Simulation summary

Formula, Symmetry, Method, Calculated E_gap [eV]
PtPd4MgGe, P4/mmm, DFT (LDA), 0.00